DFT results

Crystal; Theory; Remark; Result
gas-phase reaction W(NH2)3F3 + NH3 → W(NH2)4F2 + HF; transition-state theory with Eckart tunneling on r2SCAN-D4//ωB97X-D3(BJ); the same calculation in ωB97M-V missed its lab check on rates; "log10 of the high-pressure-limit rate constant (cm³ molecule⁻¹ s⁻¹) at 100 °C -25.0; log10 of the high-pressure-limit rate constant (cm³ molecule⁻¹ s⁻¹) at 200 °C -22.6; log10 of the high-pressure-limit rate constant (cm³ molecule⁻¹ s⁻¹) at 300 °C -21.0; log10 of the high-pressure-limit rate constant (cm³ molecule⁻¹ s⁻¹) at 400 °C -19.9"
ZrCl2* + H* → ZrCl* + HCl* step on Al-terminated ZrAl3(110) with the D0₂₃ structure; rev-vdW-DF2; this method puts whole depositions too far uphill; reaction energy for separately adsorbed reactants and products 1.94 eV